H abstraction from adsorbed SiH$_{2}$OC(CH$_{3}$)(CHC(CH$_{3}$)(O)), giving SiHOC(CH$_{3}$)(CHC(CH$_{3}$)(O))* + H*, on Ir(211); harmonic transition-state theory on r²SCAN+rVV10//rev-vdW-DF2 (remark: the same calculation in rev-vdW-DF2 missed its lab check on barriers; a pose with a barely broken bond is lower; the saddle is mainly another motion than the bond's breaking); lg(k$_{fwd}$/s⁻¹) at 200 °C 10.4; lg(k$_{fwd}$/s⁻¹) at 300 °C 10.8; lg(k$_{fwd}$/s⁻¹) at 400 °C 11.0
the reaction CH3CH2CHC* → CH3CHCHC* + H* on Al/Sc-terminated Al3Sc(111); harmonic transition-state theory on r²SCAN+rVV10//rev-vdW-DF2 (remark: the same calculation in rev-vdW-DF2 missed its lab check on barriers); lg(k$_{fwd}$/s⁻¹) at 200 °C 6.7; lg(k$_{fwd}$/s⁻¹) at 300 °C 7.7; lg(k$_{fwd}$/s⁻¹) at 400 °C 8.4; lg(k$_{rev}$/s⁻¹) at 300 °C, site-normalised, unit coverages 8.9
H-transfer step from adsorbed BH$_{3}$ to the Mo(111) surface, BH$_{3}$* → BH$_{2}$* + H*; harmonic transition-state theory on r²SCAN+rVV10//rev-vdW-DF2 (remark: the same calculation in rev-vdW-DF2 missed its lab check on barriers); lg(k$_{fwd}$/s⁻¹) at 200 °C 10.8; lg(k$_{fwd}$/s⁻¹) at 300 °C 11.3; lg(k$_{fwd}$/s⁻¹) at 400 °C 11.6; lg(k$_{rev}$/s⁻¹) at 300 °C, site-normalised, unit coverages 7.7; log10 of the reactive uptake coefficient per gas-surface collision at T = 300 °C 0.0
the reaction SiH3N(CH3)2* → N(CH3)2* + SiH3* on Si-terminated hexagonal MoSi2(10-11); harmonic transition-state theory on r²SCAN+rVV10//rev-vdW-DF2 (remark: the same calculation in rev-vdW-DF2 missed its lab check on barriers); lg(k$_{fwd}$/s⁻¹) at 200 °C 7.9; lg(k$_{fwd}$/s⁻¹) at 300 °C 8.6; lg(k$_{fwd}$/s⁻¹) at 400 °C 9.1; lg(k$_{rev}$/s⁻¹) at 300 °C, site-normalised, unit coverages -0.9; log10 of the reactive uptake coefficient per gas-surface collision at T = 300 °C -2.9
reaction Ru(Me-amd)(CO)* → Ru(Me-amd)* + CO* on Ru(10-11), Me-amd: N,N'-dimethylacetamidinate; harmonic transition-state theory on RPBE//rev-vdW-DF2 (remark: close to its periodic image, so may depend on the cell's size); lg(k$_{fwd}$/s⁻¹) at 200 °C 9.8; lg(k$_{fwd}$/s⁻¹) at 300 °C 10.4; lg(k$_{fwd}$/s⁻¹) at 400 °C 10.9
CH$_{3}$CHCCCH$_{2}$* → CH$_{3}$CCCCH$_{2}$* + H* step on ruthenium/silicon-terminated CsCl-type RuSi(110); harmonic transition-state theory on rev-vdW-DF2 (remark: this method missed its lab check on barriers); lg(k$_{fwd}$/s⁻¹) at 200 °C 2.5; lg(k$_{fwd}$/s⁻¹) at 300 °C 4.4; lg(k$_{fwd}$/s⁻¹) at 400 °C 5.7; lg(k$_{rev}$/s⁻¹) at 300 °C, site-normalised, unit coverages 10.7; log10 of the reactive uptake coefficient per gas-surface collision at T = 300 °C 0.0
Al(CH$_{3}$)$_{3}$Cl* → Al(CH$_{3}$)$_{2}$Cl* + CH$_{3}$* on Rh(111); harmonic transition-state theory on rev-vdW-DF2 (remark: this method missed its lab check on barriers; a pose with a barely broken bond is lower; an earlier saddle may be higher); lg(k$_{fwd}$/s⁻¹) at 200 °C 12.4; lg(k$_{fwd}$/s⁻¹) at 300 °C 12.5; lg(k$_{fwd}$/s⁻¹) at 400 °C 12.6
H-transfer step from adsorbed C$_{2}$H$_{4}$ to the Co(0001) surface, C$_{2}$H$_{4}$* → CH$_{2}$CH* + H*; harmonic transition-state theory on optB88-vdW//rev-vdW-DF2 (remark: the same calculation in rev-vdW-DF2 missed its lab check on barriers); lg(k$_{fwd}$/s⁻¹) at 200 °C 7.8; lg(k$_{fwd}$/s⁻¹) at 300 °C 8.7; lg(k$_{fwd}$/s⁻¹) at 400 °C 9.4; lg(k$_{rev}$/s⁻¹) at 300 °C, site-normalised, unit coverages 8.5; log10 of the reactive uptake coefficient per gas-surface collision at T = 300 °C 0.0
dissociation of adsorbed HF into adsorbed F and H on W(110); harmonic transition-state theory on RPBE//rev-vdW-DF2; lg(k$_{fwd}$/s⁻¹) at 200 °C 11.7; lg(k$_{fwd}$/s⁻¹) at 300 °C 11.7; lg(k$_{fwd}$/s⁻¹) at 400 °C 11.8; lg(k$_{rev}$/s⁻¹) at 300 °C, site-normalised, unit coverages -0.1; log10 of the reactive uptake coefficient per gas-surface collision at T = 300 °C -2.2
the reaction Ti(N(CH3)2)2(NH2)(Cp)* + H* → Ti(N(CH3)2)(NH2)(Cp)* + HN(CH3)2* on N/Ti-terminated TiN(100); harmonic transition-state theory on RPBE//rev-vdW-DF2; log10 of the forward rate constant in s⁻¹ at 200 °C, per site at unit coverages 2.9; log10 of the forward rate constant in s⁻¹ at 300 °C, per site at unit coverages 4.8; log10 of the forward rate constant in s⁻¹ at 400 °C, per site at unit coverages 6.1; lg(k$_{rev}$/s⁻¹) at 300 °C, site-normalised, unit coverages -8.3
the reaction cyclo[CH(Si)CHCHCHCH]* → (Cp)* + Si* on Si-terminated C49-TiSi2(021) (axes a < c < b); harmonic transition-state theory on optB88-vdW//rev-vdW-DF2 (remark: the same calculation in rev-vdW-DF2 missed its lab check on barriers); lg(k$_{fwd}$/s⁻¹) at 200 °C 5.9; lg(k$_{fwd}$/s⁻¹) at 300 °C 7.0; lg(k$_{fwd}$/s⁻¹) at 400 °C 7.8; lg(k$_{rev}$/s⁻¹) at 300 °C, site-normalised, unit coverages 7.8
reaction TaCp(CO)2* → Ta(CO)2* + (Cp)* on Si-terminated TaSi2(10-12); harmonic transition-state theory on RPBE//rev-vdW-DF2 (remark: the surface itself rearranges; DFT didn't follow the whole path); lg(k$_{fwd}$/s⁻¹) at 200 °C -15.9; lg(k$_{fwd}$/s⁻¹) at 300 °C -11.0; lg(k$_{fwd}$/s⁻¹) at 400 °C -7.5; lg(k$_{rev}$/s⁻¹) at 300 °C, site-normalised, unit coverages -6.8
H atom transfer from adsorbed CH$_{3}$CHC to the Al-terminated Al$_{3}$Ta(110) surface, leaving CH$_{2}$CHC*; harmonic transition-state theory on rev-vdW-DF2 (remark: this method missed its lab check on barriers); lg(k$_{fwd}$/s⁻¹) at 200 °C 0.1; lg(k$_{fwd}$/s⁻¹) at 300 °C 2.4; lg(k$_{fwd}$/s⁻¹) at 400 °C 4.0; lg(k$_{rev}$/s⁻¹) at 300 °C, site-normalised, unit coverages 7.3
CH$_{2}$OH* dissociation to CHOH* and H* on NiSi(010) with mixed Ni/Si termination (indexed with b < a < c); harmonic transition-state theory on RPBE//rev-vdW-DF2; lg(k$_{fwd}$/s⁻¹) at 200 °C 2.7; lg(k$_{fwd}$/s⁻¹) at 300 °C 4.7; lg(k$_{fwd}$/s⁻¹) at 400 °C 6.0; lg(k$_{rev}$/s⁻¹) at 300 °C, site-normalised, unit coverages 6.1
H-transfer step from adsorbed CH$_{3}$N(CH$_{2}$)CH$_{3}$ to the Cu(111) surface, CH$_{3}$N(CH$_{2}$)CH$_{3}$* → CH$_{3}$N(CH)CH$_{3}$* + H*; harmonic transition-state theory on optB88-vdW//rev-vdW-DF2 (remark: the same calculation in rev-vdW-DF2 missed its lab check on barriers); lg(k$_{fwd}$/s⁻¹) at 200 °C 2.7; lg(k$_{fwd}$/s⁻¹) at 300 °C 4.6; lg(k$_{fwd}$/s⁻¹) at 400 °C 5.9; lg(k$_{rev}$/s⁻¹) at 300 °C, site-normalised, unit coverages 8.6
splitting of adsorbed SiCl$_{3}$I into adsorbed SiCl$_{3}$ and one iodine adatom on the silicon-terminated (210) face of HfSi (axis lengths b < c < a); harmonic transition-state theory on rev-vdW-DF2 (remark: this method missed its lab check on barriers; an adsorbate has partly split; the barrier may be too low, as DFT didn't follow the whole path; it probably has a faster way to split); lg(k$_{fwd}$/s⁻¹) at 200 °C 10.6; lg(k$_{fwd}$/s⁻¹) at 300 °C 10.8; lg(k$_{fwd}$/s⁻¹) at 400 °C 11.0